First-principles data

1. LiCaSnNbO6 [F-43m]: PBEsol (remark: without LO-TO splitting) highest Γ-point phonon frequency 908 cm-1